DFT results

compound & case & theory & remark & result \\
\hline
substitutional N at the O site in a-InGaZnO with In:Ga:Zn = 2:1:1 & first shell of the O site before the defect is introduced: Ga at 1.87 Å, In at 2.10 and 2.25 Å & HISS & a learned potential made the glass; not checked against measurements, and a related check on crystals missed; one site in one model & charge-state transition level (-/+) under the CBM 0.96 eV; charge-state transition level (-/+) referenced to the VBM 2.31 eV \\
oxygen interstitial in a-InGaZnO$_{4}$ & at a site where it rests at charge 0 as a peroxide ion, with O bonded to Ga at 1.95 Å, In at 2.29 Å, and O bonded to Ga at 1.90 Å, Zn at 1.97 Å & HSE06 (relaxed in HSE06) & a learned potential made the glass; not checked against measurements, and a related check on crystals missed; the RPA puts such levels lower in energy; one site in one model & charge-state transition level (2-/0) under the CBM 0.85 eV \\
an O vacancy in amorphous Ga-Zn oxide (Ga:Zn = 1:2) & 156-atom sample no. 5 & DD-PBE0 & a learned potential made the glass; not checked against measurements & energy of the conduction band minimum relative to the (+2/0) transition level, between each charge state's most favourable site 0.65 eV \\
N_O in amorphous In-Zn oxide (In:Zn = 1:5) & on the site of a host O formerly bound to Zn (1.96 Å), Zn (1.99 Å), Zn (2.01 Å) and Zn (2.09 Å) & DD-PBE0 & a learned potential made the glass; not checked against measurements, and a related check on crystals missed; one site in one model & charge-state transition level (-/+) under the CBM 0.85 eV; charge-state transition level (-/+) referenced to the VBM 1.99 eV \\
C adsorbed on free-standing single-layer h-BN & - & HSE & the conduction band edge is a weakly bound state; such values missed their lab check & charge-state transition level (0/+) under the CBM 4.87 eV; charge-state transition level (-/0) under the CBM 2.29 eV \\
O-site vacancy in amorphous quaternary In–Ga–Zn–O, In:Ga:Zn = 1:2:1 & 171-atom model no. 5 & HSE & a learned potential made the glass; not checked against measurements; the RPA puts such levels lower in energy; corrected for the glass's own relaxation & energy of the conduction band minimum relative to the (+2/0) transition level, between each charge state's most favourable site 0.28 eV \\
substitutional F at the O site in a-InGaZnO with In:Ga:Zn = 4:1:1 & on the site of a host O formerly bound to In (2.05 Å), In (2.18 Å), In (2.26 Å) and In (2.46 Å) & HSE & a learned potential made the glass; not checked against measurements; one site in one model & charge-state transition level (-/+) under the CBM -1.18 eV \\
N on O's site in amorphous In-Ga oxide (In:Ga = 1:5) & at an O site originally bonded to Ga at 1.84 Å, Ga at 1.90 Å, Ga at 1.98 Å & HSE06 (relaxed in HSE06) & a learned potential made the glass; not checked against measurements, and a related check on crystals missed; one site in one model; includes a lasting rearrangement of the glass & charge-state transition level (-/0) under the CBM 1.21 eV; charge-state transition level (-/+) referenced to the VBM 2.19 eV; charge-state transition level (-/0) referenced to the VBM 2.02 eV \\
H interstitial in amorphous In-Ga-Zn-O (In:Ga:Zn = 2:2:1) & site mean & HSE & a learned potential made the glass; not checked against measurements; the RPA puts such levels lower in energy; some of its traps are shallow in r2SCAN, and may ionise in a larger cell & charge-state transition level (-/+) under the CBM -0.66 eV; (+1/-1) charge transition level below the conduction band minimum, after any downhill hop in each charge state -0.67 eV \\
N on O's site in amorphous In-Ga-Zn oxide (In:Ga:Zn = 3:2:1) & at an O site originally bonded to Ga at 1.82 Å, Zn at 1.88 Å, In at 2.14 Å & HSE & a learned potential made the glass; not checked against measurements, and a related check on crystals missed; the RPA puts such levels lower in energy; one site in one model & charge-state transition level (-/+) under the CBM -0.03 eV \\
substitutional F at the O site in a-InGaZnO with In:Ga:Zn = 3:1:1 & O site, original bond lengths 2.00 Å (Ga) and 2.19, 2.32, 2.34 Å (In) & HSE & a learned potential made the glass; not checked against measurements; one site in one model & charge-state transition level (-/+) under the CBM -0.74 eV \\
N_O in amorphous In-Zn oxide (In:Zn = 1:1) & O site, original bond lengths 1.93 Å (Zn) and 2.11, 2.13, 2.62 Å (In) & HSE06 (relaxed in HSE06) & a learned potential made the glass; not checked against measurements, and a related check on crystals missed; one site in one model & charge-state transition level (0/+) under the CBM 0.65 eV; charge-state transition level (-/0) under the CBM 0.65 eV; charge-state transition level (-/+) referenced to the VBM 1.31 eV; charge-state transition level (0/+) referenced to the VBM 1.31 eV; charge-state transition level (-/0) referenced to the VBM 1.31 eV \\
interstitial O$_{2}$ in amorphous InGaZnO_x (In:Ga:Zn = 3:1:2) & at a void-edge site hosting molecular O$_{2}$ (S = 1) at q = 0, neither O coordinated to a metal & DD-PBE0 & a learned potential made the glass; not checked against measurements, and a related check on crystals missed; one site in one model & charge-state transition level (-/0) under the CBM 0.26 eV \\
O interstitial in amorphous In-Ga-Zn-O (In:Ga:Zn = 2:3:1) & at a site where it rests at charge 0 as a peroxide ion, with O bonded to Ga at 2.11 Å, In at 2.20 Å, In at 2.54 Å, and O bonded to Ga at 2.16 Å, In at 2.17 Å, In at 2.48 Å & HISS & a learned potential made the glass; not checked against measurements, and a related check on crystals missed; a single hole may be bound too weakly; one site in one model; includes a lasting rearrangement of the glass; a lower form of another sort isn't counted & charge-state transition level (-/0) under the CBM 1.42 eV; charge-state transition level (2-/-) under the CBM 2.21 eV; charge-state transition level (-/0) referenced to the VBM 2.36 eV; charge-state transition level (2-/-) referenced to the VBM 1.57 eV \\
N_O in amorphous Ga-Zn oxide (Ga:Zn = 5:1) & at the position of a host O atom formerly bound to Ga (1.86 Å), Ga (1.89 Å) and Ga (1.98 Å) & HISS & a learned potential made the glass; not checked against measurements, and a related check on crystals missed; one site in one model; may include the glass's own relaxation & charge-state transition level (-/+) under the CBM 2.19 eV; charge-state transition level (-/+) referenced to the VBM 2.20 eV \\
N_O in amorphous In-Zn oxide (In:Zn = 2:1) & on the site of a host O formerly bound to In (2.10 Å), In (2.18 Å), In (2.26 Å) and In (2.26 Å) & HISS & a learned potential made the glass; not checked against measurements, and a related check on crystals missed; a single hole may be bound too weakly; one site in one model & charge-state transition level (0/+) under the CBM 0.33 eV; charge-state transition level (-/0) under the CBM 0.69 eV; charge-state transition level (0/+) referenced to the VBM 2.42 eV; charge-state transition level (-/0) referenced to the VBM 2.06 eV \\